Simulation summary

Within r2SCAN+rVV10, K4SeBr2 in R-3m is found to have a ΔE_f of -1.60 eV/atom.